DFT results

Hf2S3Se [P3m1]
functional: PBE+D3(BJ)
unit-cell parameter a: 3.633 Å
c-axis lattice parameter: 11.70 Å
density: 6.605 g/cm3
average nearest-neighbor distance: 2.562 Å

cubic Li3Cu [Pm-3m, cubic]
functional: DFT-PBE
remark: doubtful
average electron speed at the Fermi level: 6.306 10⁵ m/s

CdSiBi2 [P-4m2]
functional: DFT (LDA)
density: 8.827 g/cm3
average nearest-neighbor distance: 2.912 Å
unit-cell parameter a: 4.315 Å
c-axis lattice parameter: 5.641 Å
average distance from the Si site to its 8 nearest neighbors: 2.982 Å

CoIn2MnO6 [P21/c]
functional: DFT-r2SCAN
largest on-site spin moment: 3.080 μB